DFT results

V_O with added S near the a-HfO2/a-InGaZnO4 interface, z = 5.7 Å into amorphous HfO2, with z = 0 at interface 1 by r2SCAN (remark: one site in one model; a lower structure may be missing; the defect moves or rebonds away from this site; includes a wider rearrangement of the stack; its depth differs with its charge; not checked against measurements) → binding energy (positive if bound) relative to a free S atom (charge +2 before and after) 2.42 eV
V_O with added S near the a-HfO2/a-InGaZn4O7 interface, z = 0.2 Å into amorphous HfO2, with z = 0 at interface 1 by r2SCAN (remark: one site in one model; the defect moves or rebonds away from this site; a lower structure may be missing; includes a wider rearrangement of the stack; its depth differs with its charge; not checked against measurements) → binding energy (positive if bound) relative to a free S atom (Fermi level at the CBM of amorphous InGaZn4O7) 1.41 eV
V_O with added S near the a-Al2O3/a-InGaZnO4 interface, z = 2.4 Å into amorphous InGaZnO4, with z = 0 at interface 1 by HSE06 (remark: one site in one model; a nearby site is lower; a lower state of another sort isn't counted; a lower structure may be missing; the passivant doesn't stay bonded at the defect; includes a wider rearrangement of the stack; an unsure charge correction; not checked against measurements) → binding energy (positive if bound) relative to a free S atom (Fermi level at the VBM of amorphous InGaZnO4) 11.06 eV, binding energy (positive if bound) relative to a free S atom (Fermi level at mid-gap of amorphous InGaZnO4) 5.82 eV
V_O with added S near the a-SiO2/a-InGaZnO4 interface, z = 6.4 Å into amorphous InGaZnO4, with z = 0 at interface 1 by HSE06 (remark: one site in one model; not checked against measurements) → binding energy (positive if bound) relative to a free S atom (charge +1 before and after) 3.02 eV, binding energy (positive if bound) relative to a free S atom (charge 0 before and after) 4.36 eV
V_O with added S near the a-La2O3/a-SiO2 interface, z = 0.5 Å into amorphous La2O3, with z = 0 at interface 1 by HISS (remark: one site in one model; a nearby site is lower; a lower state of another sort isn't counted; a lower structure may be missing; includes a wider rearrangement of the stack; not checked against measurements) → binding energy (positive if bound) relative to a free S atom (charge +2 before and after) 5.21 eV, binding energy (positive if bound) relative to a free S atom (Fermi level at the VBM of amorphous La2O3) 5.21 eV
dangling bond on a Si atom bonded to three N, with S added, near the interface of SiO2 on Si3N4, z = 6.8 Å into amorphous Si3N4, with z = 0 at interface 1 by HISS (remark: one site in one model; the site was built around H, so may be tight; a lower structure may be missing; the passivant also bonds to other atoms; not checked against measurements) → binding energy (positive if bound) relative to a free S atom (charge +1 before and after) 2.07 eV, binding energy (positive if bound) relative to a free S atom (charge -1 before and after) 4.50 eV, binding energy (positive if bound) relative to a free S atom (Fermi level at mid-gap of amorphous Si3N4) 2.07 eV, binding energy (positive if bound) relative to a free S atom (Fermi level at the CBM of amorphous Si3N4) 7.76 eV